Simulation summary

Compound; Theory; N-Si bond length in the transition state (breaking bond) [Å]; Magnitude of the TS imaginary frequency with the slab atoms held fixed [cm⁻¹]; Transition-state net Bader charge of the adsorbate [e]; Zero-point energy correction to the forward activation energy [eV]
SiF2N(CH3)2* → N(CH3)2* + SiF2* on Si-terminated Mo5Si3(110); rev-vdW-DF2; 2.89; 137; -0.77; -0.07